Calculated properties

[PET-OMat-S (machine-learned potential)] Ga₄S₄TeSe [Imm2]: mixing energy relative to Ga₂S₂Te and Ga₂S₂Se in the I41md structure = 0.338 meV/atom